Relaxed structures from a DFT study of an O vacancy in amorphous In2O3

They can include metastable forms and reference structures, such as a clean host or a free molecule. Learned potentials proposed many of the starting structures, and made any amorphous part.

A periodic cell (72 In and 107 O atoms, charge +2), relaxed in r2SCAN:
179
Lattice="13.5484 0 0 0 13.5484 0 0 0 13.5484" pbc="T T T"
In 0.471 2.45 0.105
In 9.59 6.221 0.222
O 5.394 4.79 0.327
In 3.972 11.231 0.346
In 12.796 6.618 0.71
O 0.94 11.305 0.729
In 11.354 3.633 0.794
O 0.975 0.548 0.941
O 12.883 8.671 1.038
In 8.664 1.598 1.089
O 2.921 9.485 1.147
O 11.309 10.742 1.105
O 3.097 6.319 1.21
In 4.409 7.995 1.337
O 9.725 8.08 1.278
In 12.811 12.426 1.323
O 4.427 2.242 1.367
O 5.858 11.236 1.442
In 9.696 11.969 1.507
In 2.947 0.624 1.623
In 3.618 4.301 1.61
O 11.206 5.569 1.643
O 8.009 13.235 1.747
In 6.641 5.526 1.861
O 13.019 2.919 2.002
O 0.632 5.934 2.045
O 6.386 7.614 1.963
O 8.627 5.355 2.12
O 10.156 2.604 2.209
O 3.289 12.165 2.23
In 8.046 8.79 2.329
O 7.44 2.727 2.373
O 11.218 13.346 2.369
In 1.761 10.725 2.641
In 12.256 9.428 2.885
O 8.482 10.728 2.948
In 5.65 2.191 3.092
O 2.219 3.807 3.075
O 5.238 4.622 3.112
O 13.347 11.409 3.138
In 1.821 7.152 3.169
In 6.803 12.143 3.155
In 10.124 6.516 3.267
In 11.752 1.692 3.393
In 0.208 4.406 3.363
O 3.777 7.825 3.469
O 0.819 8.963 3.55
O 2.846 0.821 3.746
In 8.87 3.568 3.706
O 11.863 7.497 3.796
O 5.669 0.254 3.923
O 8.688 7.826 4.087
O 11.114 10.374 4.326
O 5.419 10.948 4.308
In 3.825 12.546 4.275
O 12.58 3.312 4.606
O 2.656 10.763 4.612
In 2.736 2.685 4.683
O 10.042 4.993 4.713
O 12.737 0.544 4.846
In 12.225 12.109 4.811
O 4.819 2.654 4.947
O 0.877 6.131 4.861
In 4.155 9.246 4.902
O 9.961 2.051 5.001
In 9.26 10.808 5.037
O 7.844 12.469 5.143
O 7.302 3.677 5.156
In 5.494 4.815 5.224
In 0.965 9.648 5.587
In 12.369 6.934 5.707
In 9.167 0.416 6.016
In 11.17 3.752 6.043
O 3.551 4.619 6.008
In 5.558 1.131 6.094
In 8.267 7.597 6.12
O 0.192 11.462 6.068
O 10.473 12.298 6.143
O 6.497 6.375 6.2
O 2.517 8.352 6.21
O 7.909 9.748 6.188
In 6.193 11.228 6.24
O 1.525 2.57 6.293
O 4.578 12.828 6.344
In 2.374 6.272 6.393
In 13.486 1.242 6.631
O 13.013 8.635 6.646
O 5 9.543 6.765
O 10.314 7.453 6.907
O 7.387 1.348 7.022
In 7.813 3.501 7.133
O 12.173 5.393 7.093
O 12.269 2.674 7.601
O 9.725 3.899 7.657
O 4.339 1.76 7.822
In 2.764 3.299 7.801
O 1.506 0.29 7.958
O 1.621 5.221 7.993
In 0.534 11.855 8.048
In 3.42 8.956 8.125
In 11.467 9.037 8.052
O 6.951 11.752 8.079
In 3.479 13.313 8.057
O 12.597 13.404 8.078
O 9.599 0.49 8.2
O 3.974 6.848 8.161
O 7.774 7.788 8.229
O 2.459 11.016 8.193
O 6.323 4.331 8.259
In 6.064 6.505 8.343
In 7.852 9.87 8.395
In 10.855 12.298 8.415
In 10.538 5.964 8.516
O 9.868 10.4 8.496
In 13.369 4.379 8.666
In 7.603 13.543 8.848
O 12.54 10.689 8.903
In 10.637 2.405 9.072
O 1.189 2.838 9.391
O 11.821 7.508 9.422
O 3.609 4.003 9.582
O 1.816 8.128 9.559
In 5.468 3.015 9.695
O 11.527 4.371 9.722
In 2.618 6.142 9.704
In 0.35 0.926 9.795
O 4.333 9.732 9.816
O 9.119 5.885 10.042
O 3.733 12.916 10.032
O 6.371 1.156 10.067
O 11.944 1.381 10.313
In 2.815 11.053 10.283
O 8.97 2.556 10.356
O 6.17 7.199 10.407
O 0.841 12.378 10.424
O 0.391 5.641 10.495
O 7.531 9.658 10.505
In 0.009 7.792 10.581
O 10.791 12.231 10.684
O 8.028 12.712 10.748
In 8.358 7.642 10.831
In 12.627 11.302 10.961
In 2.531 3.041 11.208
O 6.306 4.18 11.286
In 5.596 9.307 11.323
In 9.113 10.997 11.268
In 8.462 4.342 11.424
In 4.86 0.051 11.557
In 8.07 1.108 11.605
O 4.384 2.16 11.597
In 12 5.156 11.564
O 3.378 5.703 11.605
O 9.86 9.067 11.613
O 1.247 1.407 11.759
O 12.957 9.5 11.848
In 11.306 0.527 12.057
In 5.492 6.057 12.051
O 2.392 10.803 12.246
O 5.377 11.314 12.22
O 7.899 6.288 12.532
In 1.401 12.906 12.622
O 10.237 4.465 12.671
O 11.412 6.957 12.663
O 0.871 7.455 12.672
O 12.751 12.672 12.699
O 6.377 0.537 12.915
O 5.102 8.021 12.887
O 7.85 2.784 13.037
In 1.865 5.713 13.047
O 9.512 0.443 13.071
O 12.05 2.119 13.128
In 5.745 2.818 13.077
O 13.267 4.716 13.194
O 3.445 13.249 13.222
In 11.117 9.082 13.262
In 1.077 9.441 13.309
O 2.284 3.634 13.352
O 8.709 11.108 13.351
In 6.952 12.134 13.48

A periodic cell (72 In and 107 O atoms, charge +2), relaxed in HSE06:
179
Lattice="13.5484 0 0 0 13.5484 0 0 0 13.5484" pbc="T T T"
In 0.486 2.462 0.097
In 9.599 6.217 0.235
O 5.405 4.805 0.334
In 3.959 11.247 0.351
In 12.81 6.614 0.723
O 0.917 11.297 0.735
In 11.352 3.627 0.797
O 1.001 0.575 0.916
In 8.667 1.585 1.087
O 12.868 8.663 1.05
O 2.921 9.501 1.127
O 11.283 10.726 1.094
O 3.079 6.3 1.182
In 4.374 7.982 1.32
O 9.707 8.069 1.285
In 12.776 12.377 1.312
O 4.427 2.257 1.37
O 5.821 11.323 1.456
In 9.679 11.934 1.529
In 2.949 0.626 1.618
In 3.626 4.313 1.616
O 11.209 5.562 1.64
O 8.031 13.225 1.753
In 6.634 5.559 1.871
O 13.014 2.906 1.985
O 6.357 7.633 1.971
O 8.611 5.351 2.11
O 0.599 5.958 2.117
O 10.163 2.59 2.197
O 3.25 12.17 2.229
O 11.216 13.347 2.324
O 7.459 2.661 2.421
In 8.051 8.748 2.367
In 1.741 10.727 2.64
In 12.244 9.41 2.901
O 8.453 10.699 2.951
In 5.645 2.171 3.083
O 2.227 3.805 3.079
O 5.248 4.64 3.112
O 13.328 11.398 3.135
In 1.79 7.157 3.225
In 6.805 12.149 3.163
In 0.213 4.372 3.35
In 10.124 6.474 3.276
In 11.748 1.674 3.39
O 3.735 7.849 3.456
O 0.802 8.971 3.566
O 2.881 0.83 3.732
In 8.869 3.528 3.721
O 11.824 7.499 3.831
O 5.668 0.248 3.925
O 8.668 7.754 4.096
O 11.086 10.408 4.286
O 5.412 10.953 4.316
In 3.83 12.541 4.261
O 12.577 3.301 4.591
O 2.647 10.765 4.596
In 2.757 2.682 4.679
O 10.06 4.94 4.688
O 12.732 0.532 4.844
In 12.236 12.095 4.827
O 4.836 2.653 4.932
O 0.883 6.142 4.908
In 4.133 9.259 4.896
O 9.965 2.026 4.997
In 9.255 10.829 5.044
O 7.849 12.47 5.136
O 7.317 3.702 5.179
In 5.507 4.813 5.221
In 0.966 9.637 5.595
In 12.374 6.927 5.722
In 9.166 0.41 6.021
In 11.18 3.74 6.043
O 3.568 4.624 6.012
In 5.548 1.125 6.085
In 8.26 7.6 6.13
O 0.198 11.442 6.074
O 10.474 12.303 6.132
O 6.492 6.37 6.209
O 2.511 8.346 6.221
O 7.915 9.751 6.175
In 6.183 11.215 6.242
O 1.55 2.534 6.281
O 4.569 12.829 6.341
In 2.39 6.264 6.414
In 13.485 1.24 6.625
O 12.985 8.646 6.623
O 4.965 9.555 6.753
O 10.3 7.439 6.934
O 7.376 1.343 7.006
In 7.815 3.489 7.144
O 12.169 5.387 7.097
O 12.28 2.674 7.597
O 9.731 3.869 7.652
O 4.318 1.75 7.785
In 2.759 3.28 7.802
O 1.501 0.278 7.965
O 1.634 5.198 8
In 3.473 13.327 8.048
O 12.598 13.391 8.049
In 3.413 8.958 8.136
In 11.479 9.04 8.055
O 6.97 11.745 8.06
In 0.533 11.851 8.051
O 9.585 0.479 8.193
O 3.983 6.853 8.173
O 7.741 7.816 8.208
O 2.445 11.007 8.226
O 6.358 4.338 8.288
In 6.07 6.511 8.344
In 7.884 9.879 8.391
O 9.89 10.402 8.442
In 10.858 12.307 8.423
In 10.558 5.974 8.531
In 13.374 4.376 8.675
In 7.594 13.54 8.84
O 12.549 10.692 8.906
In 10.639 2.417 9.078
O 1.181 2.828 9.384
O 11.84 7.523 9.417
O 1.798 8.092 9.529
O 3.609 3.958 9.589
In 5.491 3.043 9.718
O 11.542 4.376 9.735
In 2.621 6.14 9.694
In 0.342 0.921 9.786
O 4.291 9.696 9.856
O 6.388 1.186 10.045
O 9.131 5.91 10.041
O 3.786 12.911 10.011
O 11.928 1.338 10.282
In 2.834 11.08 10.295
O 8.989 2.578 10.376
O 6.193 7.2 10.413
O 0.827 12.395 10.426
O 0.384 5.644 10.503
O 7.541 9.663 10.499
In 0.019 7.79 10.584
O 10.794 12.202 10.68
O 8.047 12.733 10.725
In 8.367 7.649 10.854
In 12.631 11.306 10.958
In 2.538 3.002 11.198
O 6.321 4.198 11.304
In 5.606 9.305 11.321
In 9.106 11.016 11.289
In 8.478 4.36 11.426
In 4.853 0.069 11.563
In 8.075 1.119 11.594
O 4.404 2.168 11.612
In 12.015 5.149 11.585
O 3.395 5.739 11.578
O 9.84 9.084 11.646
O 1.254 1.396 11.738
O 12.959 9.506 11.844
In 5.497 6.07 12.049
In 11.329 0.558 12.065
O 2.357 10.841 12.24
O 5.368 11.286 12.24
O 7.93 6.293 12.529
In 1.391 12.918 12.628
O 10.246 4.475 12.679
O 11.421 6.952 12.68
O 0.89 7.473 12.672
O 12.745 12.688 12.704
O 6.385 0.524 12.886
O 5.118 8.018 12.89
O 9.533 0.505 13.039
O 12.086 2.205 13.048
In 1.879 5.72 13.001
In 5.754 2.844 13.078
O 7.836 2.773 13.051
O 13.301 4.761 13.205
O 3.444 13.251 13.217
O 2.28 3.641 13.309
In 11.12 9.061 13.266
In 1.069 9.453 13.3
O 8.69 11.159 13.346
In 6.929 12.143 13.491

A periodic cell (72 In and 108 O atoms), relaxed in r2SCAN:
180
Lattice="13.5484 0 0 0 13.5484 0 0 0 13.5484" pbc="T T T"
In 0.437 2.435 0.066
In 9.584 6.208 0.203
O 5.369 4.823 0.318
In 3.954 11.189 0.281
In 12.799 6.6 0.695
O 0.884 11.284 0.686
O 0.925 0.496 0.833
In 11.367 3.632 0.758
In 8.637 1.602 1.046
O 12.852 8.654 1.044
O 2.888 9.455 1.098
O 11.264 10.737 1.131
O 9.709 8.079 1.242
O 4.455 2.264 1.32
O 3.122 6.332 1.269
In 4.431 8.025 1.331
In 12.774 12.426 1.296
In 2.962 0.609 1.416
O 5.833 11.205 1.462
In 9.651 11.965 1.527
O 11.204 5.562 1.618
In 3.602 4.282 1.666
O 7.968 13.243 1.742
In 6.638 5.531 1.838
O 6.395 7.618 1.947
O 13.048 2.904 1.98
O 0.663 5.886 2.006
O 8.625 5.328 2.073
O 3.279 12.131 2.131
O 10.149 2.599 2.161
In 8.049 8.799 2.298
O 7.424 2.7 2.368
O 11.198 13.339 2.384
In 1.751 10.721 2.585
In 12.245 9.435 2.882
O 8.444 10.73 2.947
In 5.625 2.211 3.115
O 5.241 4.647 3.093
In 1.86 7.15 3.117
O 13.34 11.417 3.122
O 2.312 3.775 3.227
In 10.135 6.494 3.222
In 6.731 12.162 3.185
O 2.66 0.81 3.409
In 11.745 1.699 3.381
In 0.311 4.347 3.37
O 3.796 7.932 3.466
O 0.824 8.95 3.489
In 8.863 3.576 3.666
O 11.864 7.49 3.753
O 5.578 0.27 3.899
O 8.676 7.763 4.007
In 3.691 12.639 4.208
O 11.109 10.374 4.334
O 12.524 3.355 4.54
O 5.358 11.121 4.491
O 2.618 10.782 4.562
In 2.677 2.335 4.733
O 10.033 5.004 4.696
O 12.783 0.561 4.839
O 0.918 6.136 4.812
In 12.21 12.132 4.796
In 4.194 9.348 4.927
O 9.942 2.068 4.954
O 4.76 2.692 4.951
In 9.25 10.843 5.032
O 7.294 3.795 5.089
O 7.82 12.484 5.075
In 5.442 4.833 5.204
In 0.991 9.633 5.52
In 12.376 6.828 5.627
O 3.425 0.253 5.919
In 9.044 0.478 5.985
In 11.144 3.717 6.024
In 8.318 7.501 6.036
O 10.416 12.403 6.034
O 7.952 9.64 6.105
O 0.069 11.341 6.102
In 5.384 1.118 6.186
O 3.611 4.74 6.157
O 6.479 6.411 6.167
O 2.583 8.41 6.202
O 1.429 2.655 6.299
In 2.363 6.341 6.388
In 6.328 11.268 6.404
O 13.177 8.452 6.577
In 13.469 1.194 6.686
O 10.379 7.388 6.821
O 5.053 9.609 6.808
O 7.325 1.476 6.911
In 7.763 3.554 7.075
O 12.184 5.332 7.058
O 5.514 12.933 7.478
O 12.204 2.61 7.583
O 9.685 3.944 7.626
In 2.744 3.412 7.773
O 7.85 11.696 7.864
O 1.375 0.285 8.046
O 4.297 1.959 7.985
O 1.585 5.313 7.991
In 11.718 8.942 7.974
In 3.435 13.354 7.988
In 3.45 9.014 8.134
In 0.484 11.782 8.069
O 12.47 13.209 8.058
O 9.468 0.597 8.168
O 4.002 6.931 8.215
O 7.913 7.661 8.193
O 2.48 11.082 8.15
O 6.352 4.403 8.29
In 6.076 6.546 8.312
In 8.195 9.715 8.306
O 10.197 10.291 8.275
In 10.592 12.364 8.3
In 10.5 5.943 8.471
In 13.358 4.409 8.659
In 7.308 13.49 8.721
In 10.579 2.392 9.038
O 12.995 10.247 9.087
O 1.145 2.872 9.381
O 11.822 7.426 9.402
In 5.386 3.07 9.65
O 3.527 4.13 9.635
O 1.859 8.179 9.589
O 11.517 4.35 9.692
In 2.623 6.192 9.728
In 0.324 0.934 9.818
O 4.353 9.839 9.805
O 3.588 13.017 10.034
O 6.335 1.218 10.063
O 9.188 5.889 10.106
O 11.899 1.338 10.273
In 2.781 11.106 10.255
O 8.985 2.574 10.384
O 6.203 7.246 10.397
O 7.575 9.655 10.379
O 0.373 5.698 10.486
In 0.009 7.88 10.52
O 0.773 12.384 10.467
O 10.707 12.152 10.556
O 7.894 12.711 10.684
In 8.382 7.641 10.849
In 12.548 11.246 10.893
In 2.477 3.06 11.18
O 6.275 4.208 11.267
In 5.633 9.324 11.264
In 9.011 11.039 11.283
In 8.438 4.335 11.422
In 4.832 0.1 11.483
In 8.014 1.099 11.524
In 11.967 5.222 11.509
O 4.334 2.204 11.581
O 9.818 9.11 11.629
O 1.21 1.431 11.75
O 3.395 5.856 11.657
O 12.898 9.485 11.894
In 11.249 0.509 12.019
In 5.504 6.099 12.051
O 2.369 10.764 12.212
O 5.39 11.299 12.21
O 7.872 6.294 12.539
In 1.324 12.857 12.569
O 10.225 4.463 12.655
O 11.38 6.965 12.662
O 0.837 7.43 12.691
O 12.633 12.609 12.663
O 6.32 0.547 12.887
O 5.15 8.083 12.884
O 9.445 0.42 13.011
O 7.813 2.779 13.006
In 5.71 2.852 13.052
In 1.891 5.733 13.082
O 3.407 13.213 13.111
O 12.004 2.047 13.15
O 13.198 4.681 13.157
In 11.103 9.084 13.263
In 1.044 9.42 13.289
O 2.259 3.654 13.352
O 8.649 11.123 13.362
In 6.9 12.172 13.51
